Simulation summary

| Compound | Space group | Theory | Remark | Lowest zone-centre optic mode frequency (negative when imaginary) [cm⁻¹] |
|---|---|---|---|---|
| Sc₄Pd₅Ag | P4/mmm | PET-OMat-S (machine-learned potential) | - | 48.69 |
| Co8Si | I4/mmm | DFT (PBEsol) | - | 166.9 |
| Ti4Fe5Al | P4/mmm | EAM (force field) | - | 74.64 |
| InBN₂ | I-42d | DFT (PBEsol) | - | 180.1 |
| Pt₅Al | P-62m | DFT (PBEsol) | - | 69.95 |
| Ba₂SrZn | P4mm | DFT (PBEsol) | - | 36.47 |
| Al₂Si₂O₇ | P2₁/c | rigid-ion Morse (force field) | - | 133.4 |
| Hf₂Zr₃Rh₃ | Immm | SevenNet-0 (machine-learned potential) | doubtful: it relaxed to a cell whose proportions differ from the given one's by over 8% | -26.24 |
| TaRuRhGa | I-4m2 | PET-OMAD-S (machine-learned potential) | - | 134.2 |
| Ti₅TaN₆ | C2/m | DFT (PBEsol) | - | 146.0 |
| LaCu₂P₂ | P-3m1 | DFT (PBEsol) | - | 87.85 |
| ordered Hf₁.₅Zr₀.₅Rh | P4/mmm | DFT (PBEsol) | - | 62.09 |
| ZrNbSi | Pnma | PET-OMAD-S (machine-learned potential) | - | 105.3 |
| PtTeCl₂ | P-1 | rVV10 | - | 66.04 |
| LaPd2Sn2 | C2/m | DFT (PBEsol) | - | 13.67 |
| Rh₂In₂Sn | P4/mbm | MACE-MPA-0 (machine-learned potential) | - | 31.23 |